First-principles data

Crystal, Symmetry, Theory, Remark, Result
tetragonal Ta₃TiMo₂, "P4/mmm, #123", MACE-MPA-0 (machine-learned potential), -, shear modulus (Hill average) 60.40 GPa; Young's modulus (Hill average) 164.6 GPa; elastic constant C11 351.9 GPa; elastic constant C12 139.5 GPa; elastic constant C13 137.2 GPa; elastic constant C33 281.4 GPa
PbGe2Si3N8, R-3m, PET-OMat-S+D3(BJ) (machine-learned potential), -, shear modulus (Hill average) 161.8 GPa; Young's modulus (Hill average) 386.4 GPa; elastic constant C11 471.0 GPa; elastic constant C12 103.9 GPa; elastic constant C13 78.62 GPa; elastic constant C33 431.6 GPa
tetragonal CuAlSnTe₄, "I4̄, #82", AM05, -, shear modulus (Hill average) 18.72 GPa; Young's modulus (Hill average) 47.51 GPa; elastic constant C11 50.80 GPa; elastic constant C12 27.83 GPa; elastic constant C13 25.32 GPa; elastic constant C33 50.34 GPa
trigonal Cu₂Au₇, "P3̄1m, #162", EAM (force field), -, shear modulus (Hill average) 33.94 GPa; Young's modulus (Hill average) 95.18 GPa; elastic constant C11 219.3 GPa; elastic constant C12 140.4 GPa; elastic constant C13 127.3 GPa; elastic constant C33 232.7 GPa
triclinic Mg₄Zn₃HgAs₄, "P1, #1", DFT (PBEsol), -, shear modulus (Hill average) 16.81 GPa; Young's modulus (Hill average) 45.59 GPa; Poisson's ratio (Hill average) 0.356; longitudinal speed of sound in a polycrystal 3.755 km/s; transverse speed of sound in a polycrystal 1.775 km/s; elastic Debye temperature 217.0 K
CoNiW2Sb4, P-3m1, SevenNet-l3i5 (machine-learned potential), doubtful: it relaxed to a cell whose proportions differ from the given one's by over 8%, shear modulus (Hill average) 18.06 GPa; Young's modulus (Hill average) 51.20 GPa; elastic constant C11 105.6 GPa; elastic constant C12 99.89 GPa; elastic constant C13 118.0 GPa; elastic constant C33 152.9 GPa
orthorhombic TaNbN₂, "Pmc2₁, #26", PET-OMAD-S (machine-learned potential), -, shear modulus (Hill average) 62.73 GPa; Young's modulus (Hill average) 172.6 GPa; Poisson's ratio (Hill average) 0.376; longitudinal speed of sound in a polycrystal 5.651 km/s; transverse speed of sound in a polycrystal 2.519 km/s; elastic Debye temperature 362.9 K
rhombohedral RbTlI₂, "R3m, #160", PET-MAD-S 1.6 (machine-learned potential), -, shear modulus (Hill average) 5.08 GPa; Young's modulus (Hill average) 13.36 GPa; elastic constant C11 15.62 GPa; elastic constant C12 8.95 GPa; elastic constant C13 10.05 GPa; elastic constant C33 21.49 GPa
tetragonal BaNiRhP₂, "I4̄m2, #119", MACE-MPA-0 (machine-learned potential), -, shear modulus (Hill average) 34.12 GPa; Young's modulus (Hill average) 87.68 GPa; elastic constant C11 133.9 GPa; elastic constant C12 37.96 GPa; elastic constant C13 47.53 GPa; elastic constant C33 86.43 GPa
tetragonal Hg₂Cd₂Se₃Te, "P4̄m2, #115", DFT (PBEsol), -, shear modulus (Hill average) 14.30 GPa; Young's modulus (Hill average) 39.08 GPa; elastic constant C11 72.96 GPa; elastic constant C12 31.67 GPa; elastic constant C13 43.18 GPa; elastic constant C33 58.39 GPa
Na2Li2HfO4, C2/m, MACE-MPA-0 (machine-learned potential), -, shear modulus (Hill average) 40.74 GPa; Young's modulus (Hill average) 101.5 GPa; Poisson's ratio (Hill average) 0.245; longitudinal speed of sound in a polycrystal 5.175 km/s; transverse speed of sound in a polycrystal 3.007 km/s; elastic Debye temperature 429.4 K
tetragonal YInO₂S, "P4mm, #99", SevenNet-l3i5+D3(BJ) (machine-learned potential), -, shear modulus (Hill average) 26.13 GPa; Young's modulus (Hill average) 70.95 GPa; elastic constant C11 145.9 GPa; elastic constant C12 67.99 GPa; elastic constant C13 46.27 GPa; elastic constant C33 138.9 GPa
tetragonal CoCuSn₄, "P4/mmm, #123", PET-OMat-S (machine-learned potential), -, shear modulus (Hill average) 23.56 GPa; Young's modulus (Hill average) 62.79 GPa; elastic constant C11 91.97 GPa; elastic constant C12 60.05 GPa; elastic constant C13 39.52 GPa; elastic constant C33 101.1 GPa
rhombohedral Cd₃BeS₂Te₂, "R3m, #160", DFT (PBEsol), -, shear modulus (Hill average) 18.14 GPa; Young's modulus (Hill average) 48.88 GPa; elastic constant C11 79.23 GPa; elastic constant C12 38.01 GPa; elastic constant C13 36.81 GPa; elastic constant C33 100.7 GPa
rhombohedral ZnBi₂SnO₆, "R3, #146", SevenNet-0 (machine-learned potential), -, shear modulus (Hill average) 27.00 GPa; Young's modulus (Hill average) 73.14 GPa; elastic constant C11 165.2 GPa; elastic constant C12 103.2 GPa; elastic constant C13 40.37 GPa; elastic constant C33 104.4 GPa
La2PdZnAs2O2, P-4m2, MACE-MPA-0 (machine-learned potential), -, shear modulus (Hill average) 32.58 GPa; Young's modulus (Hill average) 86.64 GPa; elastic constant C11 150.2 GPa; elastic constant C12 69.89 GPa; elastic constant C13 64.77 GPa; elastic constant C33 91.69 GPa
tetragonal CsRbAu₂, "P4/mmm, #123", PET-OMAD-S (machine-learned potential), -, shear modulus (Hill average) 8.50 GPa; Young's modulus (Hill average) 21.68 GPa; elastic constant C11 24.88 GPa; elastic constant C12 11.81 GPa; elastic constant C13 12.27 GPa; elastic constant C33 22.46 GPa
cubic Nb₃Se, "Pm3̄n, #223", PET-OMAD-S (machine-learned potential), -, shear modulus (Hill average) 80.80 GPa; Young's modulus (Hill average) 207.4 GPa; elastic constant C11 279.8 GPa; elastic constant C12 99.87 GPa; elastic constant C44 75.21 GPa; highest zone-centre vibration of the computed cell 260.1 cm⁻¹
MnPd5, Cmmm, PET-OMat-S (machine-learned potential), -, shear modulus (Hill average) 50.63 GPa; Young's modulus (Hill average) 136.3 GPa; Poisson's ratio (Hill average) 0.346; longitudinal speed of sound in a polycrystal 4.475 km/s; transverse speed of sound in a polycrystal 2.173 km/s; elastic Debye temperature 293.8 K
tetragonal MgCd₄Te₅, "I4̄, #82", PET-OMAD-S+D3(BJ) (machine-learned potential), -, shear modulus (Hill average) 11.67 GPa; Young's modulus (Hill average) 32.16 GPa; elastic constant C11 56.08 GPa; elastic constant C12 35.73 GPa; elastic constant C13 39.31 GPa; elastic constant C33 52.19 GPa
monoclinic Al₂SSeTe, "Cm, #8", PET-OMat-S+D3(BJ) (machine-learned potential), -, shear modulus (Hill average) 18.14 GPa; Young's modulus (Hill average) 45.20 GPa; Poisson's ratio (Hill average) 0.245; longitudinal speed of sound in a polycrystal 3.761 km/s; transverse speed of sound in a polycrystal 2.184 km/s; elastic Debye temperature 245.0 K
tetragonal Ru₂GaP, "P4/mmm, #123", PET-MAD-S 1.6 (machine-learned potential), -, shear modulus (Hill average) 83.81 GPa; Young's modulus (Hill average) 223.5 GPa; elastic constant C11 423.0 GPa; elastic constant C12 125.1 GPa; elastic constant C13 145.4 GPa; elastic constant C33 340.7 GPa
Hf3TaTi6Ir2, R3m, MACE-MPA-0 (machine-learned potential), -, shear modulus (Hill average) 60.89 GPa; Young's modulus (Hill average) 160.7 GPa; highest zone-centre vibration of the computed cell 235.0 cm⁻¹; energy of mixing from Ta2Ti3Ir and Hf2Ti3Ir in the R-3m structure -3.187 meV/atom; Poisson's ratio (Hill average) 0.319; longitudinal speed of sound in a polycrystal 4.606 km/s
tetragonal Pd₂CuAl, "I4/mmm, #139", PET-OMat-S (machine-learned potential), -, shear modulus (Hill average) 55.57 GPa; Young's modulus (Hill average) 149.2 GPa; elastic constant C11 221.2 GPa; elastic constant C12 112.1 GPa; elastic constant C13 142.1 GPa; elastic constant C33 183.8 GPa